{"compound": "isolated slab with 8 metal-atom layers built from bulk ferroelectric Pca21 HfO2 in the (011) orientation", "system": "polar axis c, 1×2 cell, with 1 × (O²⁻ added on the positive face and O²⁻ taken off on the negative face) per 74 Å² cell", "method": "r2SCAN+rVV10", "remark": "not checked against measurements", "expansion (+) or contraction (−) of the 1–2 cation layer spacing relative to bulk (numbering starts at the face the polarization points toward) [%]": -16.8, "expansion (+) or contraction (−) of the 2–3 cation layer spacing relative to bulk (numbering starts at the face the polarization points toward) [%]": 5.1, "expansion (+) or contraction (−) of the 3–4 cation layer spacing relative to bulk (numbering starts at the face the polarization points toward) [%]": -2.9, "expansion (+) or contraction (−) of the 4–5 cation layer spacing relative to bulk (numbering starts at the face the polarization points toward) [%]": 1.4, "expansion (+) or contraction (−) of the 5–6 cation layer spacing relative to bulk (numbering starts at the face the polarization points toward) [%]": -1.9, "expansion (+) or contraction (−) of the 6–7 cation layer spacing relative to bulk (numbering starts at the face the polarization points toward) [%]": 5.1}
{"compound": "gas-phase dissociation C2F5CH=CH2 → C2F5 + C2H3", "system": "parent molecule: 3,3,4,4,4-pentafluoro-1-butene", "method": "r2SCAN-D4//ωB97X-D3(BJ)", "remark": "not checked against measurements", "bond dissociation energy D_0 [eV]": 4.16}
{"compound": "Ru(0001), with a quarter layer of O in hcp hollows (2×2)", "system": "Al atom (bonded to 2 C, and to O and Ru of the surface) of intact adsorbed AlHMe2, coverage 0.99 per nm²", "method": "PBEsol ΔSCF on r2SCAN+rVV10 geometries", "remark": "not checked against measurements; partly dissociated, with a bond stretched by over 18%; at best metastable, as a reacted form is lower", "core-level Al 2p3/2 binding-energy shift (relative to Al bonded to H and 2 C in gaseous AlHMe2, after adding the adsorbate-free surface's work function) [eV]": -1.93}
{"compound": "fluorine-terminated bixbyite-type In2O3(111) with a F surface density of 3.4 nm⁻²", "system": "top In atom (originally bonded to 3 O and 3 F) carrying 1 NMe2 (the surface has 1 F fewer), 1.78 nm² cell", "method": "r2SCAN+rVV10", "q_Bader(In) [e]": 1.94, "total Bader charge of the ligands [e]": -0.45, "displacement of the In atom away from the surface [Å]": 0.18, "d_min(In–surface) [Å]": 2.13, "number of surface bonds retained by the In atom": 5}